DFT results

Task: estimate the B3LYP result for a neutral Sr-on-Na antisite in NaSr2RuO6 in P21/c (40-atom cell).
Answer: computed HOMO-LUMO gap 0.763 eV, net μ<sub>spin</sub> per cell 5 μB and maximum spin magnetic moment on a single atom 1.076 μB

Q: What does r2SCAN meta-GGA give for the (110) surface of Cs2RuCl6 in Fm-3m (3.6 Å film)?
A: The CBM depth below vacuum is 5.29 eV.

Task: estimate the r2SCAN meta-GGA result for ScMn2Ga4 in I4/mmm.
Answer: lattice parameter along the a axis 6.467 angstrom, c-axis length 5.232 angstrom, volumetric mass density 6.584 g/cm³, mean distance to the closest neighbouring atom 2.610 angstrom and min. internuclear distance 2.571 angstrom

Task: estimate the HSE06 hybrid DFT result for nickel substituting for zinc (Ni<sub>Zn</sub>) (5-fold site) in Zn<sub>8</sub>Cu<sub>3</sub>Ca<sub>3</sub> in No. 12 (1 in 16).
Answer: energy of substitution 0.33 eV

Task: estimate the GGA-PBEsol result for antimony substituting for germanium (Sb<sub>Ge</sub>) in ordered Mg<sub>2</sub>Si<sub>0.25</sub>Ge<sub>0.75</sub> in No. 221 (1 in 6).
Answer: energy of substitution 0.08 eV

Task: estimate the GGA-PBEsol result for Rh<sub>3</sub>Ru in No. 123.
Answer: volume per atom 13.5 Å³/atom

Q: What does HSE06 hybrid DFT give for a (0 0 1) slab of LaCa<sub>2</sub>SbO<sub>6</sub> in No. 14 (16.5 Å film) (remark: doubtful: the cells may differ in a second way, such as a distortion that only some of them made, so their differences needn't come from the stated change)?
A: The CBM depth below vacuum is 1.02 eV.

Task: estimate the HSE06 hybrid DFT result for neutral molybdenum on the tin site (Mo<sub>Sn</sub>) (9-fold site) in Sn<sub>5</sub>Mo in No. 140 (24-atom cell, Mo-rich) (remark: doubtful: it includes the strain energy of another functional's geometry).
Answer: defect formation energy 2.41 eV

Task: estimate the r2SCAN+rVV10 result for a (0 1 0) slab of Zn<sub>2</sub>CaRb<sub>2</sub>Se<sub>4</sub> in No. 12 (8.2 Å film).
Answer: E<sub>surf</sub> 0.65 J m⁻²

Q: What does PET-OMat-S (machine-learned potential) give for ZnMg<sub>7</sub>Hg<sub>2</sub>Se<sub>2</sub>Te<sub>8</sub> in No. 8?
A: The heat of formation is -0.74 eV per atom.

Task: estimate the GGA-PBEsol result for mercury substituting for gallium (Hg<sub>Ga</sub>) in BiGaZr<sub>6</sub> in No. 200 (1 in 4).
Answer: energy of substitution 0.17 eV

Q: What does HSE06 hybrid DFT give for the (11-20) surface of CdHgO2 in R-3m (7.0 Å film)?
A: The valence band maximum below the vacuum level is 6.32 eV.

Task: estimate the r2SCAN meta-GGA result for a (1 1 0) slab of AlAu<sub>2</sub>Zr in No. 225 (9.3 Å film).
Answer: DOS near E<sub>F</sub> (about ±0.2 eV) 0.611 states/eV per atom

Task: estimate the PET-OMat-S (machine-learned potential) result for CdHg4ZnS6 in Cm (remark: without LO-TO splitting).
Answer: highest-frequency Γ mode without LO–TO splitting 281 1/cm

Task: estimate the r2SCAN meta-GGA result for a neutral Ta-on-W antisite (site 1 of 2) in TaNb3W2C3 in P3m1 (36-atom cell).
Answer: average nearest-neighbor outward relaxation at the defect site 0.016 angstrom and max. displacement of host atoms 0.024 angstrom

Q: What does OFR2 give for Al<sub>3</sub>AgZr<sub>12</sub> in No. 123?
A: The DOS near E<sub>F</sub> (about ±0.4 eV) is 0.945 states/eV per atom.

Q: What does vdW-DF-cx give for a (10-10) slab of Sc<sub>2</sub>MgB<sub>6</sub> in No. 191 (4.7 Å film)?
A: The DOS near E<sub>F</sub> (about ±0.2 eV) is 0.472 states/eV per atom.

Q: What does r2SCAN+SOC give for neutral gallium on the aluminum site (Ga<sub>Al</sub>) in AlGa<sub>2</sub> in No. 123 (54-atom cell)?
A: The DOS near E<sub>F</sub> (about ±0.4 eV) is 0.363 states/eV per atom.

Task: estimate the r2SCAN meta-GGA result for ZnSr<sub>4</sub>Ba in No. 123.
Answer: DOS near E<sub>F</sub> (about ±0.2 eV) 1.280 states/eV per atom

Q: What does GGA-PBEsol give for BaGe<sub>3</sub>Se<sub>4</sub> in No. 6?
A: The lattice parameter along the a axis is 4.383 angstrom, the b-axis length is 4.016 angstrom and the c-axis length is 11.45 angstrom.

Task: estimate the rev-vdW-DF2 result for palladium substituting for platinum (Pd<sub>Pt</sub>) (site 2 of 2) in Pt<sub>2</sub>IrLa<sub>3</sub> in No. 12 (1 in 12).
Answer: DOS near E<sub>F</sub> (about ±0.4 eV) 0.584 states/eV per atom

Q: What does HSE06 hybrid DFT give for neutral gallium on the magnesium site (Ga<sub>Mg</sub>) (next to 8 Au) in GaAu<sub>6</sub>Mg<sub>5</sub> in No. 12 (24-atom cell) (remark: doubtful)?
A: The DOS near E<sub>F</sub> (about ±0.4 eV) is 0.262 states/eV per atom.

Task: estimate the HSE06 hybrid DFT result for zirconium substituting for copper (Zr<sub>Cu</sub>) in wurtz-stannite CdCu<sub>2</sub>SiS<sub>4</sub> (12.5% Zr).
Answer: computed maximum gap around the Fermi energy 1.048 eV, computed HOMO-LUMO gap 0.775 eV, net μ<sub>spin</sub> per cell 1 μB and maximum spin magnetic moment on a single atom 0.594 μB
As measured, undoped CdCu2SiS4 (wurtz-stannite, Pmn21) has a band gap of 2.45 eV (300 K, indirect).

Task: estimate the HSE06 hybrid DFT result for the (11-20) surface of Rb2RhF6 in P-3m1 (8.8 Å film).
Answer: computed VBM–CBM gap 0.97 eV

Task: estimate the HSE06 hybrid DFT result for a neutral fluorine monovacancy (V<sub>F</sub>) (site 1 of 3) in ZnMn<sub>3</sub>F<sub>8</sub> in No. 21 (36-atom cell) (remark: not the ground state).
Answer: average nearest-neighbor outward relaxation at the defect site -0.069 angstrom and max. displacement of host atoms 0.225 angstrom

Task: estimate the PET-MAD-S 1.6+D3(BJ) (machine-learned potential) result for an ultrathin sheet of copper aluminum ditelluride in No. 6 (3 layers).
Answer: cleaving energy 0.30 J m⁻²

Q: What does rSCAN give for a neutral chlorine monovacancy (V<sub>Cl</sub>) in bis(hydrazine)manganese(II) chloride in No. 12 (45-atom cell)?
A: The net μ<sub>spin</sub> per cell is 14 μB and the maximum spin magnetic moment on a single atom is 4.527 μB.

Task: estimate the HSE06 hybrid DFT result for a neutral Br vacancy in CsSrSbBr6 in P312 (27-atom cell).
Answer: computed maximum gap around the Fermi energy 1.897 eV, computed HOMO-LUMO gap 1.897 eV, net μ<sub>spin</sub> per cell 1 μB and maximum spin magnetic moment on a single atom 0.569 μB

Task: estimate the HISS result for a (0 0 1) slab of CuNi<sub>2</sub> in No. 141 (20.9 Å film).
Answer: computed VBM–CBM gap 0.00 eV

Q: What does HSE06 hybrid DFT give for indium substituting for cadmium (In<sub>Cd</sub>) (site 2 of 2) in BiAlCd<sub>2</sub>O<sub>6</sub> in No. 146 (1 in 8) (remark: doubtful)?
A: The computed maximum gap around the Fermi energy is 1.926 eV.

Task: estimate the HSE06 hybrid DFT result for the (001) surface of Fe8Sn in I4/mmm (7.1 Å film).
Answer: net magnetization 2.66 Bohr magnetons per atom

Task: estimate the PET-OMAD-S (machine-learned potential) result for VNa<sub>2</sub>KSe<sub>4</sub> in No. 121 (remark: doubtful: the cell is unstable against strain in DFT).
Answer: elastic modulus C<sub>11</sub> 41.71 GPa, elastic modulus C<sub>12</sub> 16.57 GPa, elastic modulus C<sub>13</sub> 13.62 GPa, elastic modulus C<sub>33</sub> 22.69 GPa and elastic modulus C<sub>44</sub> 4.06 GPa